Calculated properties

* amorphous ternary oxide containing gallium and zinc in a mole ratio of 1 to 1, Ga atom (bonded to 4 O; 3.36 Å from the defect) at interstitial H (charge -1; as H on metal; nearest metals Zn at 1.6 Å, Zn at 1.8 Å, Ga at 3.1 Å, Ga at 3.2 Å and Zn at 3.3 Å): r2SCAN (remark: such values missed their lab check; a learned potential made the glass; usually not the lowest form at this charge) NQCC C_Q for Ga-71 16.2 MHz, EFG asymmetry parameter η 0.86
* amorphous InGaZnO_x (In/Ga/Zn molar ratio 4/1/1), Ga atom (with a share of the trapped electrons; neighbours O at 1.82, 1.84 and 1.95 Å; nearest metal In at 2.60 Å; 1.47 Å from the defect) at an O vacancy with one H 3.2 Å away (charge -1; as H on metal; the missing O was bonded to 2 In, 1 Ga and 1 Zn; the metals nearest to the vacant site are Ga at 1.5 Å, In at 1.9 Å, In at 2.1 Å, Ga at 3.7 Å and In at 3.8 Å): HSE06 on r2SCAN geometries (remark: such values missed their lab check; a learned potential made the glass; it may ionize in a larger cell; metals trap two of the electrons, and in HSE06 such forms are almost never as stable as charge +1; includes a lasting rearrangement of the glass; the sign means little, as η is near 1) NQCC C_Q for Ga-71 20.5 MHz, EFG asymmetry parameter η 1
* amorphous ternary oxide containing indium and gallium in a mole ratio of 1 to 2, Ga atom (bonded to 5 O; 3.97 Å from the defect) at an O vacancy (charge +2; the missing O was bonded to 3 Ga; nearest metals Ga at 1.8 Å, Ga at 2.1 Å, Ga at 2.8 Å, In at 3.1 Å and Ga at 3.5 Å): LAK on r2SCAN geometries (remark: such values missed their lab check; a learned potential made the glass) NQCC C_Q for Ga-71 -24.5 MHz
* amorphous ternary oxide containing gallium and zinc in a mole ratio of 5 to 1, Ga atom (bonded to 4 O; 3.95 Å from the defect) at an O vacancy holding one H (charge +1; as H on metal; the missing O was bonded to 3 Ga; nearest metals Ga at 1.8 Å, Ga at 1.8 Å, Ga at 2.0 Å, Zn at 2.9 Å and Ga at 3.0 Å): r2SCAN (remark: such values missed their lab check; a learned potential made the glass) NQCC C_Q for Ga-71 15.4 MHz, EFG asymmetry parameter η 0.48
* amorphous InGaZnO_x (In/Ga/Zn molar ratio 1/2/1), Ga atom (bonded to 4 O; 3.21 Å from the defect) at interstitial H (charge -1; as H on metal; nearest metals Zn at 1.6 Å, Ga at 1.9 Å, Ga at 3.0 Å, Ga at 3.1 Å and Ga at 3.2 Å): LAK on r2SCAN geometries (remark: such values missed their lab check; a learned potential made the glass; usually not the lowest form at this charge) NQCC C_Q for Ga-71 -10.1 MHz
* amorphous ternary oxide containing indium and gallium in a mole ratio of 2 to 1, Ga atom (bonded to 4 O; 3.23 Å from the defect) at an O vacancy with one H 2.6 Å away (charge -1; as H on metal; the missing O was bonded to 2 In and 1 Ga; the metals nearest to the vacant site are In at 1.4 Å, In at 1.9 Å, Ga at 2.2 Å, In at 3.4 Å and In at 3.4 Å): HSE06 on r2SCAN geometries (remark: such values missed their lab check; a learned potential made the glass; metals trap two of the electrons, and in HSE06 such forms are almost never as stable as charge +1) NQCC C_Q for Ga-71 22.9 MHz
* amorphous InGaZnO_x (In/Ga/Zn molar ratio 2/3/1), Ga atom (bonded to 4 O at 1.84 to 1.88 Å), quenched sample no. 8, free of defects: r2SCAN with semicore states (remark: such values missed their lab check; a learned potential made the glass) NQCC C_Q for Ga-71 12.5 MHz
* amorphous In-Ga oxide (In:Ga = 1:5), Ga atom (with a share of the trapped electrons; neighbours O at 1.88, 1.96, 2.02 and 2.06 Å; nearest metal Ga at 2.63 Å; 1.71 Å from the defect) at an O vacancy (charge 0; the missing O was bonded to 3 Ga; nearest metals Ga at 1.5 Å, Ga at 1.7 Å, Ga at 1.9 Å, Ga at 3.6 Å and Ga at 3.6 Å): LAK on r2SCAN geometries (remark: such values missed their lab check; a learned potential made the glass) NQCC C_Q for Ga-71 -16.1 MHz, EFG asymmetry parameter η 0.51
* amorphous ternary oxide containing gallium and zinc in a mole ratio of 2 to 1, Ga atom (bonded to 5 O; to 4 O without the defect; 2.55 Å from the defect) at interstitial H (charge +1; as a hydroxyl; nearest metals Zn at 2.4 Å, Zn at 2.5 Å, Ga at 2.6 Å, Zn at 2.7 Å and Ga at 3.0 Å): LAK on r2SCAN geometries (remark: such values missed their lab check; a learned potential made the glass; includes a lasting rearrangement of the glass) NQCC C_Q for Ga-71 -16.0 MHz
* Ga$_2$O$_3$ in the amorphous phase, Ga atom (bonded to 4 O at 1.82 to 1.88 Å) (the lower in coupling of 2 such), quenched sample no. 6, free of defects: r2SCAN with semicore states (remark: such values missed their lab check; a learned potential made the glass; the sign means little, as η is near 1) NQCC C_Q for Ga-71 -13.0 MHz
* amorphous In-Ga-Zn oxide (In:Ga:Zn = 1:4:1), Ga atom (neighbours O at 1.84, 1.84, 1.85 and 1.86 Å; nearest metal Zn at 3.02 Å; 2.39 Å from the defect) at interstitial H (charge +1; as a hydroxyl; nearest metals Ga at 2.4 Å, Zn at 2.5 Å, Ga at 3.1 Å, Ga at 3.2 Å and Ga at 3.3 Å): HSE06 on r2SCAN geometries (remark: such values missed their lab check; a learned potential made the glass; includes a lasting rearrangement of the glass) NQCC C_Q for Ga-71 10.8 MHz, EFG asymmetry parameter η 0.59
* amorphous ternary oxide containing indium and gallium in a mole ratio of 1 to 1, Ga atom (bonded to 4 O; 2.88 Å from the defect) at an O vacancy with one H 3.3 Å away (charge -1; as H on metal; the missing O was bonded to 1 In and 2 Ga; the metals nearest to the vacant site are In at 1.5 Å, Ga at 1.7 Å, Ga at 2.7 Å, Ga at 3.5 Å and In at 3.7 Å): LAK on r2SCAN geometries (remark: such values missed their lab check; a learned potential made the glass; metals trap two of the electrons, and in HSE06 such forms are almost never as stable as charge +1) NQCC C_Q for Ga-71 31.2 MHz
* amorphous InGaZnO_x (In/Ga/Zn molar ratio 1/3/2), Ga atom (bonded to 5 O; 3.31 Å from the defect) at an O vacancy holding two H (charge 0; as two H on metals; the missing O was bonded to 1 Ga and 3 Zn; nearest metals Zn at 1.7 Å, Zn at 2.0 Å, Ga at 2.3 Å, Zn at 2.9 Å and Ga at 3.2 Å): HSE06 on r2SCAN geometries (remark: such values missed their lab check; a learned potential made the glass) NQCC C_Q for Ga-71 -7.2 MHz
* amorphous InGaZnO_x (In/Ga/Zn molar ratio 1/3/6), Ga atom (bonded to 4 O; 3.89 Å from the defect) at interstitial H (charge -1; as H on metal; nearest metals Zn at 1.6 Å, Zn at 1.7 Å, Zn at 2.8 Å, Zn at 2.8 Å and Ga at 2.9 Å): r2SCAN (remark: such values missed their lab check; a learned potential made the glass; usually not the lowest form at this charge; includes a lasting rearrangement of the glass; the sign means little, as η is near 1) NQCC C_Q for Ga-71 -10.3 MHz, EFG asymmetry parameter η 0.96
* amorphous InGaZnO_x (In/Ga/Zn molar ratio 3/2/1), Ga atom (bonded to 5 O at 1.83 to 2.08 Å), quenched sample no. 5, free of defects: LAK on r2SCAN geometries (remark: such values missed their lab check; a learned potential made the glass) NQCC C_Q for Ga-71 -28.8 MHz